Computed values

- HfNiAuAl [P-3m1]: DFT (r2SCAN) g(E_F) 0.43 per eV per atom
- La2SbO5F [P21/c, no. 14]: DFT (r2SCAN) ⟨q_Bader⟩(La) 2.24 e, ⟨q_Bader⟩(Sb) 3.02 e, ⟨q_Bader⟩(O) -1.34 e, ⟨q_Bader⟩(F) -0.82 e
- Ag5In2 [C2/c, no. 15]: DFT (r2SCAN) ⟨q_Bader⟩(Ag) -0.11 e, ⟨q_Bader⟩(In) 0.28 e
- SrIrSi [P213, no. 198]: DFT (r2SCAN) R at λ = 450 nm 49 %, R at λ = 550 nm 50 %, R at λ = 633 nm 50 %, R at λ = 650 nm 48 %
- SrCu2S2 [I41/amd]: DFT (r2SCAN) electron eff. mass (ab plane) 0.56 m0, electron m* (∥ c) 0.34 m0
- RbNaPuF6 [P-31c, no. 163]: DFT (r2SCAN) energy separation to the next valence band of the same spin 0.00 eV, magnitude of the VBM offset between spin channels 2.75 eV
- Ba3In4Sn4 [Immm]: DFT (r2SCAN) (remark: elastically unstable) crystal density 6.18 g/cc
- Y2Cu2Sn3 [Cmcm]: DFT (r2SCAN) shortest Cu–Sn bond length 2.62 Å, shortest Y–Cu bond length 2.97 Å, shortest Y–Sn bond length 3.13 Å